PBEsol predicts that Pd2GeSi (space group P4/mmm) (remark: doubtful) has a modulus of elasticity (Hill average) of 31.17 GPa.